Ti5Si3 (P63/mcm), Mn5Si3-type structure, in tension along [10-10], other stresses relaxed
functional: r²SCAN
length of the most stretched Ti–Si bond at 0% tensile strain: 2.560 Å
length of the most stretched Ti–Si bond at 1% tensile strain: 2.580 Å
length of the most stretched Ti–Si bond at 2.5% tensile strain: 2.612 Å
length of the most stretched Ti–Si bond at 5% tensile strain: 2.670 Å
length of the most stretched Ti–Si bond at 7.5% tensile strain: 2.732 Å
length of the most stretched Ti–Si bond at 10% tensile strain: 2.800 Å